DFT results

* CSi4 (C2/m): revPBE near-Fermi-level density of states (DOS, window half-width ≈ 0.4 eV) 0.089 states/eV per atom
* MgCNi3 (Pm-3m), Li substituting for Mg, 25% Li: DFT (PBEsol) (remark: doubtful) near-Fermi-level density of states (DOS, window half-width ≈ 0.4 eV) 0.669 states/eV per atom
* TaNbN2 (Imm2), B substituting for N (next to 4 Nb and 2 Ta), 25% B: r²SCAN+SOC near-Fermi-level density of states (DOS, window half-width ≈ 0.4 eV) 0.521 states/eV per atom
* NiTiSi2 (P4/mmm), neutral vacancy on the Ni sublattice (V(Ni)), supercell of 32 atoms: DFT-LDA near-Fermi-level density of states (DOS, window half-width ≈ 0.4 eV) 0.460 states/eV per atom